First-principles data

Q: What does vdW-DF-cx give for CsPdO₆Br [#149] ((112̄0) in-plane biaxial strain of +0.75%)?
A: The theoretical band gap is 1.12 eV.

Task: estimate the mTASK result for YGaBr₆ [#225].
Answer: electron effective mass 0.42 electron masses

Task: estimate the DFT-PBEsol result for CsTiI₃ [#194].
Answer: volume 36.6 Å³ per atom

Task: estimate the hybrid DFT (HSE06) result for γ-PbGe₄O₉ (+2.4% uniaxial strain parallel to [100]).
Answer: theoretical smallest direct gap 5.379 eV

Q: What does hybrid DFT (HSE06) give for Ni₄Cu₅Al₃ [#156]?
A: The formation energy is -0.27 eV per atom.

Task: estimate the DFT-PBEsol result for GaAl4BP6 [P3m1].
Answer: bulk modulus 92 GPa

Task: estimate the DFT-PBEsol result for MnPt₄Zn₃ [#47].
Answer: formation energy -0.50 eV per atom

Task: estimate the DFT-PBEsol result for Yb₂NiPdSb₂ [#115] (remark: doubtful: the cells may be in different spin or electronic states, so their differences needn't come from the stated change).
Answer: elastic constant C44 36.44 GPa

Q: What does hybrid DFT (HSE06) give for RaMgBiH [#156]?
A: The volume is 28.1 Å³ per atom.

Q: What does DFT-PBEsol give for Ba₂RhAu [#160]?
A: The density of states within about 0.2 eV of the Fermi level is 0.814 states/eV per atom.

Q: What does rev-vdW-DF2 give for Mo2STe3 [P-6m2] (P3m1 order with 12% unlike pairs)?
A: The volume is 23.4 Å³ per atom.

Task: estimate the DFT (r2SCAN) result for Ba3Sc2Cr2As2O5 [I4/mmm] (-1% biaxial strain in the (100) plane).
Answer: volume 17.8 Å³ per atom

Task: estimate the PBEsol+SOC result for FeIr₂ [#164] (two-up, one-down spin sequence).
Answer: magnetic moment 0.17 μB per atom

Q: What does DFT-PBEsol give for CuAu-ordered CuGaS₂?
A: The lowest optical phonon at the zone centre (negative if imaginary) is 82.71 cm⁻¹.

Q: What does SevenNet-l3i5 (machine-learned potential) give for V₄MoSi₃ [#140]?
A: The lowest optical phonon at the zone centre (negative if imaginary) is 61.94 cm⁻¹.

Task: estimate the DFT-PBEsol result for Ga₄TeSe₅ [#5].
Answer: mean distance from the Ga site to its 6 nearest neighbours 2.643 Å